Simulation summary

Within r2SCAN ΔSCF on r2SCAN+rVV10 geometries, a surface N atom (bonded to H and Si, and to Ti of the adsorbate; donating an H bond to N; 0.1 Å above the adsorbate-free surface's top heavy atom) beside the adsorbed product of the step N-H* + Ti(NMe2)4 → N-Ti(NMe2)3* + HNMe2 on NH2- and NH-covered beta-phase Si3N4(0001) (6.0 and 6.0 per nm², respectively) (adsorbed at a surface density of 0.67 × 10¹⁴ per cm²) (remark: its lab check passed, but had no case like this; the product may have lower forms) is found to have a core-level N 1s binding energy (from the vacuum level of the adsorbate-free surface, calibrated to one measured line) of 400.55 eV, a core-level N 1s binding-energy shift (relative to the substrate's own line) of 0.13 eV, an initial-state part of the N 1s shift (relative to the substrate's own line) of 0.25 eV and a final-state (screening) part of the N 1s shift (relative to the substrate's own line) of -0.12 eV.
An N atom (bonded to 2 H and C, and to Si of the surface) of intact adsorbed aniline on amorphous SiO2 after drying, with 1.4 free OH/nm² and exposed, strained Si centers (adsorbed at a surface density of 0.69 × 10¹⁴ per cm²) was studied in HSE06 ΔSCF on r2SCAN+rVV10 geometries (remark: its lab check passed, but had no case like this; one small patch, and a learned potential made the glass; the surface is metastable, as it has a lower form), where its core-level N 1s binding energy (from the vacuum level of the adsorbate-free surface, calibrated to one measured line) equals 407.69 eV.